Simulation summary

the gas-phase oxygen transfer Ir(CH2CHCH2)(CO)3 + N2O → IrO(CH2CHCH2)(CO)3 + N2; r2SCAN-D4//ωB97X-D3(BJ) (remark: the same calculation in ωB97M-V missed its lab check on activation energies; a far lower saddle may exist); enthalpy of the singlet transition state for step 2 of 2 relative to the separated reactants at 298 K: 5.5 kJ mol⁻¹